Simulation summary

Within PBEsol, ordered AlTa0.5Nb0.5O4 [No. 8] (+2.4% biaxial strain parallel to (001)) is found to have a distance from tantalum to the furthest atom in its first coordination sphere of 2.228 Å and a strain perpendicular to the (001) plane of -1.290 %. Within PBE, the Ti-Ta-Ir-Co compound TiTa2IrCo8 [No. 8] (+2% biaxial strain parallel to (001)) is found to have a distance from tantalum to the furthest atom in its first coordination sphere of 2.681 Å and a strain perpendicular to the (001) plane of -1.095 %.